DFT results

With HSE06, we obtain for Ca2RuIrGaSi (space group Pmm2) (+6.75% shear strain between [010] and [100]) a computed band-gap energy of 0.00 eV. With LDA, we obtain for PtYLiSi (space group F-43m, #216) a hole effective mass mh* harmonically averaged over directions of 0.303 mₑ. With HSE06, we obtain for ordered Cs0.75Rb0.25Br2 (space group Cm, #8) a largest normal-mode wavenumber at the simulation cell's Brillouin-zone center of 230.0 cm-1 and a mixing enthalpy with respect to C2/m CsBr2 and C2/m RbBr2 of 1.845 meV per atom. Calculations on Sr3As2 (space group P-3m1, #164) with PBEsol (remark: doubtful) yield an ε(0) of 17.7.